Computed values

We ran PBEsol on Br8C4Hf8Pd (space group P3m1, trigonal) and found that its net magnetization is 0.00 Bohr magnetons per atom.